Calculated properties

Formula & Space group & Case & Theory & Remark & Result \\
\hline
CoSc$_2$Si$_2$ & C2/m, #12 & bismuth replacing silicon ($\mathrm{Bi_{Si}}$) (next to 1 Co, 7 Sc and 1 Si), x_Bi = 8.33% & DFT-PBEsol & - & near-Fermi-level density of states (DOS, window half-width ≈ 0.4 eV) 0.678 states/eV per atom \\
MoW$_4$Ta$_2$ & R-3m, #166 & neutral vacant tungsten site ($\mathrm{Va_{W}}$) (next to 3 Mo, 4 Ta and 7 W), calculated in a cell of 28 atoms & SG4 & - & near-Fermi-level density of states (DOS, window half-width ≈ 0.4 eV) 0.554 states/eV per atom \\
Al$_4$Pd$_2$LaSi & P4/nmm, #129 & gallium replacing silicon ($\mathrm{Ga_{Si}}$), 1 out of 4 & DFT-PBEsol & - & near-Fermi-level density of states (DOS, window half-width ≈ 0.4 eV) 0.379 states/eV per atom \\
Ga$_2$V$_5$Si & Fmmm, #69 & - & HISS & - & near-Fermi-level density of states (DOS, window half-width ≈ 0.4 eV) 0.360 states/eV per atom \\
CuAu & P-3m1, #164 & silver replacing copper ($\mathrm{Ag_{Cu}}$), 1 out of 18 & DFT-r2SCAN & - & near-Fermi-level density of states (DOS, window half-width ≈ 0.4 eV) 0.300 states/eV per atom \\
ZnAg$_2$Sc & P4mm, #99 & - & DFT-PBEsol & - & near-Fermi-level density of states (DOS, window half-width ≈ 0.4 eV) 0.618 states/eV per atom \\
Ni$_2$YbSi$_2$ & Fmmm, #69 & - & DFT-HSE06 & - & near-Fermi-level density of states (DOS, window half-width ≈ 0.4 eV) 0.522 states/eV per atom \\
PdPt$_3$Te$_8$ & C2/m, #12 & phosphorus replacing tellurium ($\mathrm{P_{Te}}$) (site 1 of 3), 1 out of 24 & DFT-HSE06 & doubtful: the cells may differ in a second way, such as a distortion that only some of them made, so their differences needn't come from the stated change & near-Fermi-level density of states (DOS, window half-width ≈ 0.4 eV) 0.247 states/eV per atom \\
monoclinic Al9NbTiW & Cm & - & DFT-PBEsol & - & near-Fermi-level density of states (DOS, window half-width ≈ 0.4 eV) 0.274 states/eV per atom \\
Al$_4$GaAg$_3$Sr$_2$ & P-4m2, #115 & - & DFT-r2SCAN & - & near-Fermi-level density of states (DOS, window half-width ≈ 0.4 eV) 0.429 states/eV per atom \\
Mo$_4$W$_2$C$_5$Si & P3m1, #156 & antimony replacing silicon ($\mathrm{Sb_{Si}}$), 1 out of 4 & HSEsol & - & near-Fermi-level density of states (DOS, window half-width ≈ 0.4 eV) 0.262 states/eV per atom \\
CuPt$_5$Mg$_4$ & P4/mmm, #123 & neutral copper antisite on the magnesium site ($\mathrm{Cu_{Mg}}$) (site 1 of 2), calculated in a cell of 40 atoms & SOGGA & - & near-Fermi-level density of states (DOS, window half-width ≈ 0.4 eV) 0.301 states/eV per atom \\
CuRhZrMg & F-43m, #216 & hafnium replacing zirconium ($\mathrm{Hf_{Zr}}$), 1 out of 8 & HLE17 & - & near-Fermi-level density of states (DOS, window half-width ≈ 0.4 eV) 0.806 states/eV per atom \\
1T-TiSe$_2$ & - & tin replacing selenium ($\mathrm{Sn_{Se}}$), 1 out of 18 & rev-vdW-DF2 & - & near-Fermi-level density of states (DOS, window half-width ≈ 0.4 eV) 0.528 states/eV per atom \\
Ni$_5$Pt$_4$Ir & P4/mmm, #123 & palladium replacing platinum ($\mathrm{Pd_{Pt}}$) (site 2 of 2), x_Pd = 6.25% & DFT-PBEsol & - & near-Fermi-level density of states (DOS, window half-width ≈ 0.4 eV) 1.525 states/eV per atom; spin polarization P close to the Fermi level -17.65 %; total spin moment m$_s$ of the cell 9.729 μB; maximum local spin moment 0.627 μB \\
InAu$_3$Mg$_4$ & R-3m, #166 & - & revTPSS & - & near-Fermi-level density of states (DOS, window half-width ≈ 0.4 eV) 0.290 states/eV per atom \\
W$_2$TiZrSi$_8$ & C222, #21 & neutral titanium antisite on the silicon site ($\mathrm{Ti_{Si}}$) (next to 5 Si, 1 Ti, 3 W and 1 Zr), calculated in a cell of 24 atoms & DFT-PBEsol & - & near-Fermi-level density of states (DOS, window half-width ≈ 0.4 eV) 0.366 states/eV per atom \\
CaRh4P3 & P4/mmm & - & optB88-vdW & - & near-Fermi-level density of states (DOS, window half-width ≈ 0.4 eV) 0.370 states/eV per atom \\
CuPd$_2$Zr & Pmmn, #59 & - & DFT (LDA) & - & near-Fermi-level density of states (DOS, window half-width ≈ 0.4 eV) 0.436 states/eV per atom \\
MgTiPd & P4/nmm & Ta substituting for Ti, 1 in 8 & DFT-r2SCAN & - & near-Fermi-level density of states (DOS, window half-width ≈ 0.4 eV) 0.531 states/eV per atom \\
Mn$_2$LaSr$_2$O$_7$ & I4mm, #107 & neutral vacant oxygen site ($\mathrm{Va_{O}}$) (site 2 of 5), calculated in a cell of 48 atoms & DFT-HSE06 & - & near-Fermi-level density of states (DOS, window half-width ≈ 0.4 eV) 0.064 states/eV per atom; spin polarization P close to the Fermi level 100 %; total spin moment m$_s$ of the cell 30 μB; maximum local spin moment 3.490 μB \\
SrLaIr & P21/m & - & vdW-DF-C09 & - & near-Fermi-level density of states (DOS, window half-width ≈ 0.4 eV) 0.559 states/eV per atom \\
Cu$_2$Au$_4$Ni & I4/mmm, #139 & - & WC & - & near-Fermi-level density of states (DOS, window half-width ≈ 0.4 eV) 0.478 states/eV per atom \\
Y$_4$Se$_3$S & Pm-3m, #221 & bismuth replacing yttrium ($\mathrm{Bi_{Y}}$) (next to 6 Se), 1 out of 16 & DFT-PBEsol & doubtful: the average over energy may be far from the value at the Fermi level itself, and can even change the other way & near-Fermi-level density of states (DOS, window half-width ≈ 0.4 eV) 0.493 states/eV per atom \\